AsTeCl (#164) by r2SCAN+D4 -> theoretical density 4.74 g/cm³, signed distance to the hull of all other phases (positive above) 39 meV per atom